- perovskite lanthanum indate: r²SCAN percent change in lattice parameter a per 1% change in volume 0.29, relative change in lattice constant b (%) for a volume expansion of 1% 0.41, percent expansion of the c axis for 1% volume expansion 0.30